{"compound": "interstitial O in amorphous InGaZnO4 of low density (4.75 g/cm³)", "system": "charge 0, as a peroxide ion, with O bonded to Ga at 1.90 Å, Ga at 1.95 Å, and O bonded to Zn at 2.07 Å, In at 2.33 Å", "method": "r2SCAN meta-GGA", "remark": "a learned potential made the glass", "O–O bond length [Å]": 1.503, "maximum harmonic wavenumber ν̃_max of the defect atoms, host held fixed [cm^-1]": 845, "mean QTAIM charge of those O atoms [e]": -0.72}